Relaxed structures from a DFT study of Zr at the Σ19 (331)[1-10] symmetric tilt grain boundary in fcc Cu

They can include metastable forms and reference structures, such as a clean host or a free molecule. Learned potentials proposed many of the starting structures, and made any amorphous part.

A slab (Cu223Zr), relaxed in r2SCAN with the first 40 atoms held:
224
Lattice="10.1135 0 0 5.0567 11.0209 0 0 0 35.09" pbc="T T F"
Cu 2.552 3.727 16.193
Cu 5.08 3.727 16.193
Cu 7.609 3.727 16.193
Cu 10.136 3.727 16.193
Cu 6.344 9.017 16.222
Cu 8.873 9.017 16.222
Cu 11.401 9.017 16.222
Cu 13.929 9.017 16.222
Cu 5.08 7.002 16.866
Cu 7.609 7.002 16.866
Cu 10.136 7.002 16.866
Cu 12.665 7.002 16.866
Cu 1.288 1.802 16.977
Cu 3.816 1.802 16.977
Cu 6.344 1.802 16.977
Cu 8.873 1.802 16.977
Cu 3.816 5.092 17.889
Cu 6.344 5.092 17.889
Cu 8.873 5.092 17.889
Cu 11.401 5.092 17.889
Cu 6.344 10.6 18.014
Cu 8.873 10.6 18.014
Cu 11.401 10.6 18.014
Cu 13.929 10.6 18.014
Cu 3.816 7.354 18.901
Cu 6.344 7.354 18.901
Cu 8.873 7.354 18.901
Cu 11.401 7.354 18.901
Cu 2.552 1.525 19.023
Cu 5.08 1.525 19.023
Cu 7.609 1.525 19.023
Cu 10.136 1.525 19.023
Cu 3.816 3.534 19.698
Cu 6.344 3.534 19.698
Cu 8.873 3.534 19.698
Cu 11.401 3.534 19.698
Cu 5.08 9.261 19.727
Cu 7.609 9.261 19.727
Cu 10.136 9.261 19.727
Cu 12.665 9.261 19.727
Cu 10.117 6.035 6.4
Cu 12.693 6.035 6.4
Cu 3.818 0.414 6.465
Cu 6.348 0.388 6.457
Cu 8.877 0.414 6.465
Cu 1.291 0.473 6.495
Cu 5.092 5.958 6.471
Cu 7.604 5.958 6.471
Zr 11.405 3.729 6.708
Cu 3.887 3.934 7.163
Cu 6.348 3.927 7.157
Cu 8.81 3.933 7.164
Cu 5.086 9.433 7.178
Cu 7.609 9.433 7.179
Cu 10.134 9.415 7.165
Cu 12.675 9.415 7.164
Cu 5.1 1.911 7.938
Cu 7.592 1.911 7.939
Cu 2.615 1.866 8.004
Cu 10.078 1.867 8.004
Cu 3.827 7.445 7.989
Cu 8.867 7.445 7.989
Cu 11.404 7.439 7.956
Cu 6.347 7.456 7.965
Cu 2.543 5.351 8.778
Cu 5.09 5.391 8.837
Cu 7.602 5.39 8.836
Cu 10.15 5.352 8.779
Cu 8.892 10.85 8.85
Cu 13.913 10.85 8.85
Cu 11.403 10.874 8.826
Cu 6.346 10.863 8.858
Cu 3.821 3.324 9.615
Cu 6.346 3.322 9.608
Cu 8.869 3.324 9.615
Cu 11.402 3.319 9.559
Cu 10.149 8.84 9.648
Cu 12.657 8.84 9.647
Cu 5.083 8.852 9.659
Cu 7.608 8.852 9.66
Cu 5.08 1.297 10.447
Cu 7.611 1.297 10.447
Cu 3.814 6.82 10.446
Cu 8.879 6.82 10.446
Cu 11.404 6.805 10.432
Cu 2.552 1.294 10.468
Cu 10.14 1.294 10.467
Cu 6.346 6.833 10.459
Cu 2.551 4.754 11.232
Cu 5.082 4.76 11.245
Cu 7.611 4.761 11.245
Cu 10.141 4.754 11.233
Cu 6.346 10.307 11.323
Cu 8.876 10.309 11.31
Cu 11.403 10.313 11.301
Cu 13.93 10.309 11.31
Cu 1.29 2.73 12.079
Cu 3.819 2.722 12.082
Cu 6.346 2.722 12.077
Cu 8.873 2.723 12.082
Cu 5.08 8.292 12.109
Cu 7.612 8.292 12.109
Cu 10.14 8.29 12.095
Cu 12.666 8.289 12.096
Cu 11.402 6.217 12.849
Cu 3.815 6.215 12.856
Cu 6.346 6.218 12.864
Cu 8.877 6.215 12.857
Cu 2.553 0.721 12.974
Cu 5.083 0.72 12.97
Cu 7.609 0.72 12.969
Cu 10.14 0.721 12.975
Cu 2.555 4.17 13.685
Cu 5.084 4.168 13.689
Cu 7.609 4.168 13.689
Cu 10.139 4.17 13.685
Cu 6.347 9.753 13.816
Cu 8.877 9.754 13.809
Cu 11.404 9.751 13.804
Cu 13.93 9.755 13.809
Cu 5.081 7.678 14.489
Cu 7.615 7.678 14.489
Cu 10.141 7.678 14.485
Cu 12.668 7.679 14.486
Cu 1.292 2.162 14.576
Cu 3.82 2.162 14.575
Cu 6.349 2.159 14.574
Cu 8.876 2.161 14.574
Cu 3.818 5.634 15.27
Cu 6.346 5.635 15.274
Cu 8.875 5.634 15.271
Cu 11.404 5.635 15.267
Cu 2.554 0.104 15.592
Cu 5.082 0.103 15.591
Cu 7.609 0.103 15.592
Cu 10.138 0.104 15.591
Cu 5.08 5.649 20.299
Cu 7.609 5.649 20.299
Cu 10.137 5.649 20.298
Cu 12.666 5.649 20.298
Cu 1.288 0.157 20.624
Cu 3.817 0.157 20.624
Cu 6.345 0.157 20.625
Cu 8.873 0.157 20.624
Cu 3.814 7.695 21.319
Cu 6.342 7.695 21.319
Cu 8.87 7.695 21.319
Cu 11.399 7.695 21.319
Cu 2.551 2.192 21.416
Cu 5.079 2.192 21.416
Cu 7.607 2.192 21.416
Cu 10.136 2.192 21.416
Cu 3.814 4.269 22.095
Cu 6.342 4.269 22.094
Cu 8.87 4.269 22.095
Cu 11.399 4.27 22.094
Cu 5.078 9.71 22.215
Cu 7.606 9.71 22.215
Cu 10.135 9.71 22.216
Cu 12.663 9.71 22.215
Cu 5.078 6.257 22.92
Cu 7.606 6.258 22.92
Cu 10.134 6.258 22.92
Cu 12.663 6.257 22.92
Cu 1.286 0.733 23.041
Cu 3.814 0.733 23.041
Cu 6.343 0.733 23.042
Cu 8.871 0.733 23.041
Cu 2.551 2.804 23.804
Cu 5.079 2.803 23.803
Cu 7.608 2.803 23.803
Cu 10.136 2.804 23.803
Cu 3.815 8.259 23.815
Cu 6.343 8.259 23.814
Cu 8.871 8.259 23.815
Cu 11.4 8.259 23.814
Cu 3.814 4.83 24.587
Cu 6.342 4.83 24.587
Cu 8.871 4.83 24.587
Cu 11.399 4.83 24.587
Cu 5.078 10.301 24.664
Cu 7.607 10.301 24.664
Cu 10.135 10.301 24.665
Cu 12.664 10.301 24.665
Cu 5.079 6.823 25.436
Cu 7.607 6.823 25.436
Cu 10.135 6.824 25.436
Cu 12.664 6.823 25.436
Cu 1.287 1.327 25.458
Cu 3.815 1.327 25.457
Cu 6.344 1.327 25.458
Cu 8.872 1.327 25.457
Cu 2.55 3.383 26.228
Cu 5.078 3.383 26.228
Cu 7.607 3.383 26.228
Cu 10.135 3.383 26.228
Cu 6.343 8.856 26.263
Cu 8.871 8.856 26.263
Cu 11.4 8.856 26.263
Cu 13.928 8.855 26.263
Cu 3.814 5.426 27.104
Cu 6.343 5.426 27.104
Cu 8.871 5.426 27.104
Cu 11.399 5.426 27.103
Cu 5.08 10.936 27.141
Cu 7.608 10.936 27.14
Cu 10.136 10.936 27.141
Cu 12.665 10.936 27.141
Cu 1.287 1.922 27.895
Cu 3.815 1.922 27.894
Cu 6.343 1.922 27.895
Cu 8.872 1.922 27.894
Cu 5.079 7.402 27.911
Cu 7.608 7.402 27.911
Cu 10.136 7.402 27.911
Cu 12.664 7.402 27.911
Cu 2.551 3.932 28.594
Cu 5.079 3.932 28.594
Cu 7.608 3.932 28.594
Cu 10.136 3.932 28.594
Cu 6.345 9.417 28.613
Cu 8.873 9.417 28.614
Cu 11.402 9.417 28.614
Cu 13.93 9.417 28.614
